Simulation summary

hafnon (HfSiO$_4$), hafnium–oxygen divacancy (V$_{Hf}$–V$_{O}$), charge -2, atom: Hf with 7 O at 1.97 to 2.42 Å, 2.3 Å from the defect
functional: HSE06 ΔSCF on r2SCAN geometries
remark: such values missed their lab check, which had only other elements; the frozen core may make Hf's shifts 10 to 20% too large
core-level Hf 4f binding-energy shift (relative to the perfect crystal): -0.40 eV

metal-insulator-metal structure with Ru(0001) electrodes and an amorphous HfO$_2$ dielectric, Hf atom (bonded to 5 O at 2.03 to 2.15 Å and 3 Ru at 3.05 to 3.57 Å; 2.8 Å into the amorphous HfO2 from the electrode's outer plane) in a stack
functional: r2SCAN ΔSCF
remark: atoms' shifts narrowly missed their lab check; one small model of the interface; the stack has a lower, rebuilt form; a final state screened by an electron from the metal, up to 1 eV under the poorly screened one; the shift's zero is unsure by a few tenths of an eV; the frozen core made Hf's shifts 21% too large in test molecules
core-level Hf 4f binding-energy shift (relative to the mean line 3 to 5.5 Å from the metal in the amorphous HfO2): -0.34 eV

m-HfO$_2$, silver on the hafnium site (Ag$_{Hf}$), charge -3, atom: Hf with 7 O at 1.93 to 2.33 Å, 3.9 Å from the defect
functional: PBEsol ΔSCF on r2SCAN geometries
remark: such values missed their lab check, which had only other elements; the frozen core may make Hf's shifts 10 to 20% too large
core-level Hf 4f binding-energy shift (relative to the perfect crystal): -0.89 eV

amorphous HfO2 between TiN(001) electrodes with 5.2 more O per nm², Hf atom (bonded to 7 O at 2.05 to 2.40 Å; 2.5 Å from the defect's centre; 3.5 Å into the amorphous HfO2 from the electrode's outer plane) at an O vacancy (2.1 Å into the amorphous HfO2 from the electrode's outer plane) in a stack
functional: r2SCAN ΔSCF
remark: atoms' shifts narrowly missed their lab check; one small model of the interface; the stack has a lower, rebuilt form; a final state screened by an electron from the metal, up to 1 eV under the poorly screened one; the frozen core made Hf's shifts 21% too large in test molecules
core-level Hf 4f binding-energy shift (relative to the same atom without the defect): -0.10 eV

HfZrO4 (Pc), Si on Hf's site next to a vacancy of O, polar orthorhombic phase, Hf and Zr in alternate (001) planes, charge -2, on the O site with 2 Hf at 2.04 to 2.13 Å and 1 Zr at 2.17 Å, atom: Hf with 6 O at 2.05 to 2.42 Å and 1 Si at 2.89 Å, 2.1 Å from the defect
functional: HSE06 ΔSCF on r2SCAN geometries
remark: such values missed their lab check, which had only other elements; the frozen core may make Hf's shifts 10 to 20% too large
core-level Hf 4f binding-energy shift (relative to the perfect crystal): -1.00 eV

a-HfO$_2$ on a-InGaZn$_4$O$_7$, Hf atom (bonded to 6 O at 2.00 to 2.17 Å; 5.7 Å into the amorphous HfO2 from the interface) in a stack
functional: HSE06 ΔSCF
remark: atoms' shifts narrowly missed their lab check; one small model of the interface; the frozen core made Hf's shifts 21% too large in test molecules
core-level Hf 4f binding-energy shift (relative to the mean line inside the amorphous HfO2): 0.01 eV

bixbyite In$_2$O$_3$, hafnium on the indium site adjacent to interstitial oxygen (Hf$_{In}$–O$_{i}$), charge -1, on the In site with 6 O at 2.13 to 2.23 Å, atom: Hf with 7 O at 2.02 to 2.34 Å, part of the defect
functional: r2SCAN ΔSCF
remark: such values missed their lab check, which had only other elements; the frozen core may make Hf's shifts 10 to 20% too large
core-level Hf 4f binding-energy shift (relative to Hf on In's site at charge +1): -1.09 eV
initial-state part of the Hf 4f shift (relative to Hf on In's site at charge +1): -1.08 eV
final-state (screening) part of the Hf 4f shift (relative to Hf on In's site at charge +1): -0.01 eV

a-HfO$_2$ on a-In$_2$O$_3$, Hf atom (bonded to 6 O at 2.04 to 2.33 Å; 1.9 Å from the defect's centre; 0.4 Å into the amorphous HfO2 from the interface) at an O vacancy with added 2 H (charge +4; 0.3 Å into the amorphous In2O3 from the interface) in a stack
functional: r2SCAN ΔSCF on HSE06 geometries
remark: atoms' shifts narrowly missed their lab check; one small model of the interface; includes a wider rearrangement of the stack; atoms move off their sites; the passivant doesn't stay bonded at the defect; the frozen core made Hf's shifts 21% too large in test molecules
core-level Hf 4f binding-energy shift (relative to the mean line inside the amorphous HfO2 without the defect): 0.40 eV

beta-Si$_3$N$_4$, hafnium on the silicon site adjacent to a nitrogen vacancy (Hf$_{Si}$–V$_{N}$), charge +1, on the N site with 3 Si at 1.73 Å, atom: Hf with 4 N at 1.98 to 2.67 Å, part of the defect
functional: r2SCAN ΔSCF
remark: such values missed their lab check, which had only other elements; the frozen core may make Hf's shifts 10 to 20% too large
core-level Hf 4f binding-energy shift (relative to Hf on Si's site at charge 0): 1.08 eV
initial-state part of the Hf 4f shift (relative to Hf on Si's site at charge 0): 1.33 eV
final-state (screening) part of the Hf 4f shift (relative to Hf on Si's site at charge 0): -0.25 eV

a-HfO$_2$ on a-Al$_2$O$_3$, Hf atom (bonded to 5 O at 1.98 to 2.25 Å; 2.3 Å from the defect's centre; 2.0 Å into the amorphous HfO2 from the interface) at an O vacancy (charge +2; 3.1 Å into the amorphous HfO2 from the interface) in a stack
functional: r2SCAN ΔSCF on HSE06 geometries
remark: atoms' shifts narrowly missed their lab check; one small model of the interface; the frozen core made Hf's shifts 21% too large in test molecules
core-level Hf 4f binding-energy shift (relative to the mean line inside the amorphous HfO2 without the defect): 1.17 eV

a-HfO$_2$ on a-InGa$_3$Zn$_2$O$_8$, Hf atom (bonded to 5 O at 1.97 to 2.18 Å; 4.4 Å into the amorphous HfO2 from the interface) in a stack
functional: r2SCAN ΔSCF on HSE06 geometries
remark: atoms' shifts narrowly missed their lab check; one small model of the interface; the frozen core made Hf's shifts 21% too large in test molecules
core-level Hf 4f binding-energy shift (relative to the mean line inside the amorphous HfO2): -0.13 eV

HfO$_2$ film on the In-terminated InP(001) substrate, Hf atom (bonded to 6 O at 1.99 to 2.17 Å; 5.8 Å into the amorphous HfO2 from the interface) in a stack
functional: HSE06 ΔSCF
remark: atoms' shifts narrowly missed their lab check; one small model of the interface; the frozen core made Hf's shifts 21% too large in test molecules
core-level Hf 4f binding-energy shift (relative to the mean line inside the amorphous HfO2): -0.37 eV